Task: estimate the rSCAN result for La₂YAlO₆ (lanthanum yttrium aluminum oxide) (P2₁/c) (remark: doubtful: it includes the strain energy of another functional's geometry).
Answer: ΔH_mix relative to LaYO₃ (Pnma) and LaAlO₃ (Pnma) 67.02 meV/atom